{"compound": "NiScBN", "space_group": "P4/nmm, tetragonal", "method": "r2SCAN", "mean imaginary dielectric constant ε₂ due to interband transitions at wavelengths of 800 to 2500 nm": 10}
{"compound": "Re3S4Br", "space_group": "P2_1/c, monoclinic", "method": "r2SCAN", "Pugh's ratio B/G": 1.20, "longitudinal elastic wave velocity (v_l) [km/s]": 2.52, "S-wave velocity V_S [km/s]": 1.59, "Debye velocity [km/s]": 1.75, "Debye characteristic temperature [K]": 180, "minimum lattice thermal conductivity [W m-1 K-1]": 0.38}
{"compound": "V2NiO6", "space_group": "P-31m, trigonal", "method": "r2SCAN+U", "electron density-of-states effective mass [m0]": 14, "CB effective density of states at 300 K [cm^-3]": 1.3e+21, "ΔE to next CB (same spin) [eV]": 0.00, "hole effective mass [m0]": 3.3, "effective hole mass for density of states calculations [m0]": 9.5, "effective DOS N_v (T = 300 K) [cm^-3]": 7.4e+20}
{"compound": "SnIn3Cu8", "space_group": "R3m, rhombohedral", "method": "r2SCAN", "reflectance (λ = 450 nm) [%]": 71, "reflectance (λ = 550 nm) [%]": 72, "reflectance (λ = 633 nm) [%]": 72, "reflectance (λ = 650 nm) [%]": 73}
{"compound": "TaMn2Se6", "space_group": "C2/m, monoclinic", "method": "r2SCAN+rVV10", "Mn 3d electron count per atom (filled states)": 5.3, "mean energy of the filled manganese 3d states measured from the Fermi level [eV]": -3.70, "Ta 5d electron count per atom (filled states)": 3.7, "Se 4p electron count per atom (filled states)": 4.5, "mean energy of the filled selenium 4p states measured from the Fermi level [eV]": -3.35}
{"compound": "Ba2SrIn", "space_group": "P4/mmm", "method": "r2SCAN", "average volume per atom [Å³ per atom]": 50.3}
{"compound": "VTeSe", "space_group": "P-1, triclinic", "method": "r2SCAN+rVV10", "Se 4p electron count per atom (filled states)": 4.5, "mean energy of the filled selenium 4p states measured from the Fermi level [eV]": -3.25}
{"compound": "ZnAu2AgSr", "space_group": "I-4m2, tetragonal", "method": "r2SCAN", "CIELAB lightness L*": 85, "a* coordinate in CIELAB color space": 1, "CIE 1976 b* coordinate": 1, "CIELAB chroma C*": 1}
{"compound": "NbSc2N3", "space_group": "Pnma, orthorhombic", "method": "r2SCAN", "ε_2^inter(3 eV)": 2.3, "ε_2^inter(5 eV)": 7.9}
{"compound": "RhNi4La", "space_group": "Cmmm, orthorhombic", "method": "r2SCAN", "enthalpy of formation [eV/atom]": -0.29}
{"compound": "CaNiPdSi2", "space_group": "I-4m2", "method": "r2SCAN", "Bader volume averaged over Ca sites [Å³]": 12.8, "Bader volume averaged over Ni sites [Å³]": 14.8, "Bader volume averaged over Pd sites [Å³]": 20.1, "Bader volume averaged over Si sites [Å³]": 16.9}
{"compound": "GaZnCuMn", "space_group": "Pmmm, orthorhombic", "method": "r2SCAN", "logarithmic derivative of the magnetic moment with respect to volume": 0.79, "bulk modulus −V(∂P/∂V) [GPa]": 109}